{"formula": "YGaGe", "sg": "P3m1", "xc": "r²SCAN", "interband imaginary permittivity ε″ at 3 eV": 19, "interband imaginary permittivity ε″ at 5 eV": 9.7}
{"formula": "ordered Hf0.5Zr1.5Si", "sg": "Fmm2", "xc": "r²SCAN", "interband imaginary permittivity ε″ at 3 eV": 16, "interband imaginary permittivity ε″ at 5 eV": 8.1}